DFT results

Task: estimate the r²SCAN result for Y6Ag5Al [Cmmm].
Answer: electronic DOS at the Fermi energy 0.59 per eV per atom

Q: What does r²SCAN give for NaGeSbO5 [C2/c]?
A: The bulk modulus K is 104 GPa.

Q: What does r2SCAN+U give for UAg3Br2Cl6 [C2/m]?
A: The magnetic moment at the U site is 1.15 μ_B.

Q: What does r²SCAN give for Bi2Sn3In7 [P2/m]?
A: The interband part of Im ε(ω) at a photon energy of 0.5 eV is 170, the interband part of Im ε(ω) at a photon energy of 0.75 eV is 98, the interband part of Im ε(ω) at a photon energy of 1 eV is 72, the interband part of Im ε(ω) at a photon energy of 1.25 eV is 50, the interband part of Im ε(ω) at a photon energy of 1.5 eV is 34 and the interband part of Im ε(ω) at a photon energy of 2 eV is 21.

Task: estimate the r²SCAN result for Ru5Nb2Ta [Pbam].
Answer: Fermi-level DOS projected onto Ta 5d orbitals (per eV per Ta atom) 0.17, Fermi-level DOS projected onto Nb 4d orbitals (per eV per Nb atom) 0.22 and Fermi-level DOS projected onto Ru 4d orbitals (per eV per Ru atom) 0.38

Task: estimate the r2SCAN+U+rVV10 result for CoSb2F8 [C2/m].
Answer: 2p-projected electron count per F site in the occupied bands 5.6 and occupied F 2p band center relative to the valence band maximum -3.90 eV

Task: estimate the r2SCAN+U result for Mo2WO6 [P42/mnm].
Answer: average electron effective mass 1.00 m_e

Q: What does r²SCAN give for Zr2CBi [P63/mmc]?
A: The closest Zr–C contact distance is 2.34 Å and the closest Zr–Bi contact distance is 3.13 Å.